According to r2SCAN+rVV10, Cs2MgI4 (Ama2) has a density of 3.89 g/cm^3, an E<sub>hull</sub> (compound itself excluded from the hull) of 33 meV/atom and a cohesive energy of 2.85 eV per atom. At the DFT-r2SCAN level, rhombohedral NaBi(BO<sub>3</sub>)<sub>2</sub> (#167) shows a density of 5.00 g/cm^3, an E<sub>hull</sub> (compound itself excluded from the hull) of 36 meV/atom and a cohesive energy of 5.22 eV per atom. Experimentally, RuPSe (P21/c) has a density of 7.14 g/cm³ (arsenopyrite type, 298 K, X-ray density). At the DFT-r2SCAN level, RuPSe (P21/c) shows a density of 7.04 g/cm^3 and a cohesive energy of 4.77 eV per atom. At the r2SCAN+U level, orthorhombic LiNi<sub>2</sub>RhO<sub>4</sub> (#65) shows a density of 6.53 g/cm^3 and an E<sub>hull</sub> (compound itself excluded from the hull) of 7 meV/atom.